DFT (r2SCAN) run on Pr5Os2Ag intermetallic (I4/mcm, No. 140) finished: formation energy = -0.14 eV per atom
r²SCAN+rVV10 run on NaLiAs2S4 (P1, No. 1) finished: formation energy = -0.71 eV per atom
DFT (r2SCAN) run on Zn2TeO5 (C2/c, No. 15) finished: formation energy = -1.37 eV per atom
r²SCAN+U+rVV10 run on α-VTeO4 finished: formation energy = -1.82 eV per atom
DFT (r2SCAN) run on Te2O5 (P21, No. 4) finished: formation energy = -1.00 eV per atom
DFT (r2SCAN) run on Ho4BS3 (Cmmm, No. 65) finished: formation energy = -1.90 eV per atom
hybrid DFT (HSE06) run on Sr2AlSbO6 (Fm-3m) finished: formation energy = -2.59 eV per atom
hybrid DFT (HSE06) run on yttrium copper scandium telluride YCu2ScTe4 (P2/m, No. 10) finished: formation energy = -1.05 eV per atom
rev-vdW-DF2 run on Al4C2SeS (I-4, No. 82) finished: formation energy = -0.57 eV per atom
HSEsol run on cesium erbium telluride CsErTe2 (P63/mmc, No. 194) finished: formation energy = -1.59 eV per atom
r²SCAN+rVV10 run on potassium gold sulfide K4Au6S5 (P-62c, No. 190) finished: formation energy = -0.70 eV per atom
DFT (r2SCAN) run on Sr2Pd4Sn3 intermetallic (Cmce, No. 64) finished: formation energy = -0.71 eV per atom
r²SCAN+rVV10 run on tetragonal BaNi2As2 (I4/mmm, No. 139) finished: formation energy = -0.76 eV per atom
DFT (r2SCAN) run on Pb3SiO8 (Immm, No. 71) finished: formation energy = -1.29 eV per atom
DFT (r2SCAN) run on Ba2Ga3Sn intermetallic (P3m1, No. 156) finished: formation energy = -0.62 eV per atom
HSEsol run on chalcopyrite CuAlS2 finished: formation energy = -1.00 eV per atom